DFT results

Calculations on In on Si's site near the interface of pseudomorphic Si0.75Ge0.25 on Si(001) (2.0 Å into the Si from interface 1, Si coordination 4) with r²SCAN (remark: one site in one model; shallow levels aren't counted) yield a thermodynamically stable charge state for all Fermi levels in the Si0.75Ge0.25 gap of -1 e.

With HISS, we obtain for interstitial O near the interface of SiO2 on Si0.75Ge0.25(001) strained to Si (1.8 Å into the Si0.75Ge0.25 from interface 1, bonded to 2 Si at charge 0, bonded to 2 Si at charge -2) (remark: one site in one model; shallow levels aren't counted; the defect moves or rebonds away from this site) a thermodynamically stable charge state for all Fermi levels in the Si0.75Ge0.25 gap of 0.00 e.